ωB97X-D3(BJ) run on gas-phase addition reaction of VOCl3 with CH3OH giving V(CH3O)(OH)Cl3 finished: atomic charge of V in the first reactant from Hirshfeld population analysis = 0.45 e, H–O interatomic distance for the bond undergoing reaction in the second reactant = 0.96 Å, Mayer bond index for the H-O bond that reacts in the second reactant = 0.98